## Zn$_{3}$AgSr$_{2}$Ge$_{4}$ (P-4m2, tetragonal)
r²SCAN results
strontium 4d density of states at the Fermi energy per eV per strontium atom: 0.25
silver 4d density of states at the Fermi energy per eV per silver atom: 0.10
zinc 3d density of states at the Fermi energy per eV per zinc atom: 0.016
germanium 4s density of states at the Fermi energy per eV per germanium atom: 0.029
germanium 4p density of states at the Fermi energy per eV per germanium atom: 0.46